Calculated properties

GW (G0W0 from r²SCAN) predicts that a (010) slab of In<sub>2</sub>GaAlSe<sub>6</sub> (C2/c) (thickness t = 8.2 Å) has a computed smallest direct gap of 2.135 eV.
r2SCAN meta-GGA predicts that Ag replacing Ir in Fe<sub>7</sub>Ir (P4/mmm) (1/4 substitution) has a lattice constant a of 4.108 Å, a lattice constant c of 5.821 Å, a mean distance from the doped site to its 8 nearest neighbours of 2.580 Å and a change in volume per atom of 0.601 %.
rev-vdW-DF2 gives a neutral W-site vacancy (site 2 of 2) in TaNbW<sub>2</sub>S<sub>8</sub> (P3m1) (calculated in a cell of 36 atoms) a density of states within about 0.4 eV of the Fermi level of 0.406 states/eV per atom.
DFT-LDA gives Nb replacing Mg in cubic magnesium silicide (with 3.85% niobium) (remark: doubtful) a net spin moment of the cell of 1.04 μB.
DFT (PBEsol) predicts that a neutral N interstitial defect in CaNiRuGe<sub>2</sub> (I-4m2) (calculated in a cell of 25 atoms) has a density of states within about 0.4 eV of the Fermi level of 0.436 states/eV per atom.
DFT (PBEsol) gives a (001) film of NbNi2 (about 11 Å thick (on the ordered crystal's own axes), with Ti for the outermost Nb) a density of states within about 0.2 eV of the Fermi level of 0.685 states/eV per atom.
PBEsol+D3 predicts that a free-standing 2D crystal of LuInI<sub>6</sub> (C2) (2 layers thick) (remark: doubtful) has a hole mass (harmonic mean over directions) of 0.519 m_e.
HSE06 hybrid DFT gives a (0001) slab of InSnI<sub>3</sub> (R-3) (thickness t = 7.8 Å) an electron affinity of 2.71 eV.
rVV10 predicts that a neutral Br-site vacancy in iron(III) oxybromide (FeOBr) (P2/c) (24-atom cell, μ<sub>i</sub> = μ<sub>i</sub>(pure element)) has a defect formation energy of 1.70 eV.
mBEEF predicts that Al replacing Mn in Ba<sub>2</sub>MnS<sub>3</sub> (Pnma) (with 25% aluminum) (remark: not the ground state; doubtful: the moment doesn't fit the electron count, so bands are partly filled on this k-mesh) has a computed widest gap near the Fermi level of 1.088 eV and a computed gap between filled and empty levels of 0.000 eV.
DFT (PBEsol) gives a (100) slab of Pd<sub>2</sub>PtSn<sub>2</sub> (Cmc2<sub>1</sub>) (thickness t = 8.6 Å) a surface energy of 1.30 J/m².
r²SCAN+SOC gives a (11-20) slab of ordered W<sub>0.5</sub>Mo<sub>0.5</sub>Ge (P-6m2) (thickness t = 9.5 Å) a work function of 4.48 eV.
DFT (PBEsol) gives the (110) surface of Tl2ReCl2Br4 (C2/m) (5.7 Å film) (remark: not the ground state) an electron affinity of 4.90 eV.
mBEEF gives a (110) slab of Ti<sub>2</sub>CrIr (Fm-3m) (thickness t = 8.6 Å) a computed band gap of 0.00 eV.
SCAN+rVV10 gives a free-standing 2D crystal of HfZrS<sub>2</sub>Se<sub>2</sub> (C2/m) (1-layer-thick film) an electron affinity of 5.16 eV.
PBEsol+D3 predicts that In<sub>5</sub>P<sub>2</sub>As<sub>2</sub>Sb (Cm) (remark: doubtful: it includes the strain energy of another functional's geometry) has an energy of formation of -0.17 eV per atom.
DFT (PBEsol) gives Nb<sub>4</sub>AuSiC<sub>2</sub> (P-6m2) (remark: without LO-TO splitting) a top optical phonon of 640 cm⁻¹.
r2SCAN meta-GGA gives MnAu8Cu2 (C2/m) a density of states within about 0.4 eV of the Fermi level of 0.282 states/eV per atom, a spin polarisation near the Fermi level of -2.95 % and a largest spin moment on one atom of 4.376 μB.
MS-PBEl gives Y replacing Mg in MgVO<sub>2</sub> (C2/m) (1/8 substitution) a net spin moment of the cell of 0.921 μB and a largest spin moment on one atom of 2.513 μB.
vdW-DF-C09 gives Li replacing Hf in Co<sub>2</sub>HfSi<sub>2</sub> (I4/mmm) (1/5 substitution) (remark: doubtful: it includes the strain energy of another functional's geometry) a substitution energy of 2.28 eV.
DFT (PBEsol) gives a neutral Se-site vacancy (site 8 of 8) in Pb<sub>4</sub>Cd<sub>3</sub>SnSe<sub>8</sub> (Pm) (32-atom cell, μ<sub>i</sub> = μ<sub>i</sub>(pure element)) a defect formation energy of 2.05 eV.
r2SCAN meta-GGA gives Cu replacing Mg in ordered Mg<sub>0.25</sub>Cd<sub>0.75</sub>S (P3m1) (1/4 substitution) a substitution energy of 3.62 eV.
r²SCAN+rVV10 gives a neutral Zr antisite on the Mo site in ZrMoSeTe<sub>3</sub> (P3m1) (calculated in a cell of 24 atoms) a mean outward shift of the defect site's first shell of neighbours of 0.111 Å and a largest shift of a host atom of 0.133 Å.
r2SCAN meta-GGA predicts that a neutral B interstitial defect in Zr<sub>4</sub>RhCo (I422) (calculated in a cell of 24 atoms) has a largest shift of a host atom of 0.462 Å.